Simulation summary

Calculations on vacancy-ordered double perovskite Cl6K2Ti with r2SCAN+rVV10 yield a magnetic moment of 0.00 Bohr magnetons per atom.

Calculations on BrCl4Cs3Mg [I4/mcm] (gap: HSE06, wavelength: 589, thickness: 500) with an independent-particle absorption spectrum (r2SCAN+rVV10, shifted to HSE06's gap) yield a calculated blueshift of the optical absorption onset from the electronic band gap of 0.16 eV, a refractive index n (λ = 589 nm) of 1.66 and a birefringence at 589 nm of 0.004.

With DFT (PBE), we obtain for the (211) surface of Y2Co [I4/mcm] (no spin) a γ_surf of 0.74 J m⁻².

Calculations on LiMoNaO4 [P4122] (element: Li) with r2SCAN, harmonic yield a one-dimensional root-mean-square displacement of lithium at 298 K from r2SCAN of 0.160 Å.

Calculations on CdCsPt2(0001) [P63/mmc] (another cut) with DFT (PBE) yield a γ_surf of 0.41 J m⁻².

Calculations on molybdenite (MoS2) [P63/mmc] with hybrid DFT (HSE06) yield a calculated smallest direct gap of 2.08 eV.

Calculations on LiO6SbTe [P312] with optB86b-vdW yield a ΔHf of -1.34 eV/atom.

With r2SCAN+rVV10, we obtain for the (101) surface of Zr12P13Se11 [Pmm2] a γ_surf of 1.06 J m⁻².

Calculations on BFO [Pca21] with DD-r2SCANH yield a DD-r²SCANH Eg(min. direct) − Eg(fundamental) of 0.00 eV.

With DFT (r2SCAN), we obtain for PaAlSi2 [P-3m1] a ΔHf of -0.34 eV/atom.

With r2SCAN+rVV10, we obtain for Ra2Pt [Fm-3m] a ΔHf of -0.54 eV/atom.

With DFT (r2SCAN), we obtain for VCoSb [F-43m] a volume of 16.4 Å3/atom.

With hybrid DFT (HSE06), we obtain for NaYO2 [R-3m] a calculated band gap of 6.02 eV.

Calculations on O6RhSc3 [R-3] with DFT (r2SCAN) yield a density of 4.77 g/cm^3, an energy relative to competing phases of 5 meV per atom and a cohesive energy per atom of 6.57 eV/atom.

With DFT (r2SCAN), we obtain for Li2PbPd [F-43m] a volume of 16.9 Å3/atom.

Calculations on Si: silicon with 2 B added and 1 Si removed, structure c02dc7 with PBEsol yield an energy relative to the starting structure of -0.44 eV.